Calculated properties

crystal; symmetry; case; method; remark; principal ¹¹B hyperfine coupling constant of smallest magnitude [MHz]; boron-11 HFC principal value (second largest in magnitude) [MHz]; principal ¹¹B hyperfine coupling constant with the largest absolute value [MHz]; core-polarization contribution to the ¹¹B isotropic hyperfine coupling constant [MHz]
BN; F-43m, No. 216; pair made of substitutional C on the N site and substitutional S on the N site (C(N)–S(N)), charge +1, spin 1/2, about Cs symmetry, nucleus: B with 3 N at 1.56 to 1.59 Å and 1 C at 1.57 Å, 1.57 Å from the atom with the most spin, mean of 2 alike; DFT-HSE06; in a test radical the isotropic part was over 25% off the all-electron value; -9.25; -13.0; -13.9; 1.32